{"compound": "VZr₂S₆", "space_group": "P3̄1m", "method": "BEEF-vdW", "net magnetic moment [μB per atom]": 0.11}